Computed values

We ran HSE06 on free-standing 2H-WTe₂ monolayer with F at the Te site (remark: a charge is only barely stable; such values missed their lab check) and found that its transition level ε(0/−1) measured from the VBM is 1.38 eV, its transition level ε(0/−1) measured down from the CBM is 0.15 eV and its defect level ε(0/-1) with respect to the vacuum level is -3.62 eV. We ran rev-vdW-DF2//r2SCAN+rVV10 on the removal of one surface atom as H2O(g) on initially adsorbate-free monoclinic HfO₂(001) (restructured, HBr uptake of 8.5 molecules nm⁻²) (1.05 nm² cell) (remark: not checked against measurements; a rebuilt layer, which a real surface needn't reach; an upper bound) and found that its removal energy at the easiest site found, with any ligands taken from the surface is 1.20 eV. When an Arᵢ center in tetragonal Ru-Al compound Ru₂Al₃ (No. 139) (most stable site, Ar next to 2 Al and 4 Ru, host Al displaced off the lattice sites) is calculated with r²SCAN, the partial charge on argon from Bader analysis is -0.48 e and the Ar Bader volume is 13.2 Å^3. We ran PBEsol ΔSCF on r2SCAN+rVV10 geometries on an N atom (in C8H25N4Zr; bonded to 2 C and Zr; accepting an H bond from O; one of 3 alike) of reacted Zr(NMe2)4 (turned into C8H25N4Zr (with H from the slab, on O)) on β-Si₃N₄(0001) termination carrying 6.0 OH + 6.0 NH per nm² (coverage 0.67 per nm²) (remark: not checked against measurements; the surface is metastable, as it has a lower form; other products may be lower) and found that its core-level shift (CLS) of N 1s relative to N with 2 C and one Zr as bonded neighbours in the isolated Zr(NMe2)4 molecule is 0.49 eV.